Compound & Space group & Method & Remark & NbWS$_{4}$–NbWSe$_{4}$ mixing energy (Pm endmembers as reference) [meV atom⁻¹] \\
\hline
NbWSe$_{3}$S & #8 & PET-MAD-S 1.6 (machine-learned potential) & doubtful: it includes the strain energy of another functional's geometry & 0.864 \\